IrZnIn₂ [#194], (0001) surface plane, 8.6-Å-thick slab / HSE12 / work function: 3.58 eV
chalcopyrite CuBS₂, substitutional oxygen impurity at the sulfur site (OS), 1-in-16 replacement / DFT (r2SCAN) / lattice constant a: 5.003 Å / lattice constant c: 8.889 Å / mean distance from the doped site to its 2 nearest neighbours: 1.423 Å / change in volume per atom: -1.104 %
Ti2InN [R3m], (11-20) surface, 6.1 Å film / HISS / density of states within about 0.2 eV of the Fermi level: 0.358 states/eV per atom
HfCoSi [Pnma], (010) surface, 9.5 Å film / DFT (LDA) / density of states within about 0.2 eV of the Fermi level: 0.821 states/eV per atom
Hf2ZrNbS8 [P3m1], P substituting for S (site 1 of 8), 1 in 24 / HSE06+D3(BJ) / density of states within about 0.4 eV of the Fermi level: 0.197 states/eV per atom
Fr₂VOF₅ [#107], (100) surface plane, 6.3-Å-thick slab / HISS+SOC (remark: doubtful: it includes the strain energy of another functional's geometry) / surface energy: 0.11 J/m²
Mg₂InAl₃O₈ [#12], neutral vacancy on the magnesium sublattice (VMg), 28 atoms per supercell / DFT (r2SCAN) / mean outward shift of the defect site's first shell of neighbours: 0.161 Å / largest shift of a host atom: 0.267 Å
TaNb3Mo4 [P2/m] / DFT (LDA) / energy of formation: -0.10 eV per atom
CaY2HfAs4 [P2/m], Bi substituting for Ca, 1 in 4 / PET-OMAD-S (machine-learned potential) / substitution energy: 2.96 eV
La₃YNi₈ [#8], neutral vacancy on the lanthanum sublattice (VLa) (next to 1 La, 12 Ni and 3 Y), 36-atom supercell, elemental reference states / DFT (LDA) (remark: doubtful: it includes the strain energy of another functional's geometry) / defect formation energy: 0.19 eV
Pd2Au8Al [C2/m], (100) surface, 20.7 Å film / PET-MAD-S 1.6 (machine-learned potential) / surface energy: 1.24 J/m²
IrTe5 [C2/m], (010) surface, 8.1 Å film / r2SCAN+SOC / work function: 4.91 eV